Simulation summary

Formula & Space group & Case & Theory & Remark & Result \\
\hline
Pt$_2$Al$_3$ & P$\bar{3}$m1, #164 & +2.25% shear strain between [0001] and [1-100] & MEAM (force field) & - & strain energy 0.107 meV/atom; shear stress τ 0.109 GPa \\
Au2HgSiS2Se2 & Fmm2 & - & GGA-PBEsol & without LO-TO splitting & highest-frequency Γ mode without LO–TO splitting 453 1/cm \\